Calculated properties

With ωB97X-D3(BJ), we obtain for gaseous Pt(CO)4⁺ (doublet, cation of: tetracarbonylplatinum) a center-to-ligand Pt-C separation of 2.020 angstrom, a smallest angle between two Pt–C bonds at the same Pt atom of 94 deg and a largest C–Pt–C bond angle of 150 deg.
With CCSD(T)//ωB97X-D3(BJ), we obtain for gaseous SiCl2(PH3) (name: dichloro(phosphine)silicon) (remark: not checked against measurements) an ionisation energy (vertical) of 8.63 eV, an adiabatic ionization energy of 7.84 eV, an adiabatic EA (anion relaxes to weakly associated fragments) of 1.05 eV and a vertical detachment energy of the anion (weakly bound fragments) of 1.56 eV.
With r2SCAN+rVV10, we obtain for the reaction Si-H + H2O → Si-OH + H2 of one molecule with one Si-H bond in Si$_{40}$C$_{44}$H$_{60}$ model of a-SiC:H at 42 at% H (at one 1.49 Å bond picked for a low product, with the attacked Si bonded to 1 H and 3 C, and the leaving H to 1 Si, before the molecule comes) (remark: the glass is a bond-switching model) a Bader atomic charge Q of the attacked silicon centre of 2.74 e and a Bader charge of the leaving hydrogen of -0.67 e.
With DFT (r2SCAN), we obtain for an O atom (bonded to 2 In and 2 Zn; 3.26 Å from the defect) at an O vacancy (charge +2; the missing O was bonded to 1 In and 3 Zn; nearest metals Zn at 2.0 Å, Zn at 2.3 Å, In at 2.6 Å, Zn at 2.7 Å and Zn at 3.3 Å) in amorphous In-Zn oxide (In:Zn = 1:3) (remark: not checked against measurements; a learned potential made the glass; without the cell's charged background, about 0.2 eV higher per unit of positive charge; with the core hole its sign may differ) an initial-state chemical shift of the O 1s binding energy from its mean in the defect-free film of 0.08 eV and an initial-state O 1s core-level binding energy shift relative to the same atom in the defect-free structure of 0.00 eV.
With rev-vdW-DF2, we obtain for Ta(CH$_{2}$) adsorbed on the Si-terminated TaSi$_{2}$(10-12) surface (remark: this method missed its lab check) a formation energy w.r.t. Ta(s) + CH$_{4}$(g) + H$_{2}$(g) of 1.13 eV.
Calculations on an N atom (bonded to 2 C, and to Al of the surface) of intact adsorbed pyridine on Al$_{2}$O$_{3}$ (amorphous, 7.2 surface OH per nm²) (surface coverage 0.90 nm⁻²) with HSE06 ΔSCF on r2SCAN+rVV10 geometries (remark: not checked against measurements; one small patch, and a learned potential made the glass; the surface is metastable, as it has a lower form) yield a core-level N 1s binding-energy shift (relative to N bonded to 2 C in gaseous pyridine) of 0.99 eV.
With DFT (r2SCAN), we obtain for an O atom (bonded to 2 In and 1 Zn; to 3 In and 1 Zn without the defect; 2.30 Å from the defect) at an O vacancy (charge +2; the missing O was bonded to 2 In and 2 Zn; nearest metals Zn at 2.0 Å, In at 2.4 Å, In at 2.4 Å, Zn at 3.0 Å and Ga at 3.4 Å) in In-Ga-Zn oxide (amorphous, 1:1:2 metal atomic ratio) (remark: not checked against measurements; a learned potential made the glass; includes a lasting rearrangement of the glass; without the cell's charged background, about 0.2 eV higher per unit of positive charge; with the core hole its sign may differ) an initial-state chemical shift of the O 1s binding energy from its mean in the defect-free film of 0.18 eV and an initial-state O 1s core-level binding energy shift relative to the same atom in the defect-free structure of -0.08 eV.
With hybrid DFT (HSE06), we obtain for a silicon vacancy in tetragonal HfSiO$_{4}$ [I4$_{1}$/amd, tetragonal] (N↑ − N↓ equivalent to 1 μB at q = -3 and 0 μB at q = -4, higher-lying local minimum at q = -4) (remark: one charge is never the lowest (negative U); such values missed their lab check) an emission FWHM at 0 K for electron capture in charge state -3 of 0.58 eV.
With binary-encounter-Bethe (BEB) theory on Hartree-Fock orbitals with an ωB97M-V threshold, we obtain for gaseous Rh(SiH3)(CO) (name: carbonyl(silyl)rhodium) (remark: not checked against measurements; Hartree-Fock's electronic state may differ from DFT's) a total electron impact ionisation cross-section at 10 eV of 0.324 Å², a total electron impact ionisation cross-section at 12 eV of 0.982 Å², a total electron impact ionisation cross-section at 15 eV of 2.60 Å², a total electron impact ionisation cross-section at 20 eV of 5.26 Å², a total electron impact ionisation cross-section at 30 eV of 9.19 Å² and a total electron impact ionisation cross-section at 50 eV of 12.2 Å².
With ωB97X-D3(BJ), we obtain for gaseous Ru(C2Me2)(CO)4⁻ (doublet, in loosely held pieces, anion of: (2-butyne)tetracarbonylruthenium) a zero-point energy correction of 3.188 eV.
With DFT (r2SCAN), we obtain for a Ga atom (bonded to 5 O; 2.37 Å from the defect) at an O vacancy holding two H (charge +2; as one H on metal and a hydroxyl; the missing O was bonded to 3 In and 1 Zn; nearest metals In at 2.1 Å, In at 2.1 Å, In at 2.6 Å, Zn at 2.7 Å and Ga at 3.2 Å) in a-InGaZnO$_{4}$ cooled at a rate of 3 × 10¹² K/s (remark: not checked against measurements; a learned potential made the glass; without the cell's charged background, about 0.2 eV higher per unit of positive charge; with the core hole its sign may differ) an initial-state chemical shift of the Ga 1s binding energy from its mean in the defect-free film of 0.11 eV and an initial-state Ga 1s core-level binding energy shift relative to the same atom in the defect-free structure of 0.11 eV.
Calculations on randomly placed interstitial C atoms in cubic NiAl [Pm-3m, cubic] (11.8 per 100 host sites, initial site from a DFT search) with DFT-PBEsol (remark: the interstitials may not be on their most stable site; many interstitials left their starting site; the lattice partly rebuilt itself on relaxing; a cell changed shape, which a film might not allow; not fully relaxed) yield a Fermi-level DOS per atom of 0.37 states/(eV atom).
Calculations on the initial uptake of MoOCl4 after the inhibitor butanal (100 Pa; a layer with a one-molecule gap in each cell wherever it stays) on clean Mo(110) vs. amorphous SiO$_{2}$ with 4.1 OH/nm² (precursor partial pressure 10 Pa) with transition-state theory on r2SCAN+rVV10 (no better than guessing on published processes) (remark: this method missed its lab check on sticking probabilities; first steps on ideal surfaces, not a film's selectivity; one patch of a glass that a learned potential made; the slab has a lower form; this approach missed its lab check on selectivity; uptake on Mo(110) is rough) yield an orders of magnitude by which uptake on Mo(110) is faster than on SiO$_{2}$ at 250 °C of 1.2 and an orders of magnitude by which uptake on Mo(110) is faster than on SiO$_{2}$ at 400 °C of 1.8.
Calculations on La-substituted Pbca Hf$_{0.5}$Zr$_{0.5}$O$_{2}$ (antipolar orthorhombic), La/(all cations) = 6.25%, compensating O vacancy site fraction = 1.56% (no applied stress, one SQS realization with cell contents Hf$_{15}$Zr$_{15}$La$_{2}$O$_{63}$) with DFT-PBEsol (remark: not checked against measurements) yield a smallest pseudocubic lattice constant of 5.036 angstrom, a b$_{pc}$ (a$_{pc}$ ≤ b$_{pc}$ ≤ c$_{pc}$) of 5.103 angstrom and a largest of the three pseudocubic cell lengths of 5.260 angstrom.
Calculations on a regular As-As bond near the interface of Al2O3 on As-terminated In0.5Ga0.5As(001) (1.2 Å into the In0.5Ga0.5As from interface 2, the lower As-terminated (001) face of In0.5Ga0.5As against Al2O3, total charge 0, reaction: As-As + H2O → As-OH + H-As) with RPBE (remark: one path at one site in one model; an end point may not be fully relaxed; a doubtful saddle; no saddle lies above both ends; more than one step, with one saddle converged; the path dips below its start; not checked against measurements) yield an activation barrier in the forward direction of 0.46 eV.
With PBEsol on HSE06 geometries, we obtain for a chromium interstitial defect in Si (charge +1, spin 5/2, about Td symmetry, nucleus: Cr with 10 Si at 2.47 to 2.76 Å, part of the defect and with the most spin) (remark: transition-metal guests' couplings missed their lab check; the orbital term is left out, and may be large) a ⁵³Cr isotropic HFCC a$_{iso}$ of 14.0 MHz and an anisotropic hyperfine constant b of ⁵³Cr (A∥ = a + 2b) of 0.00 MHz.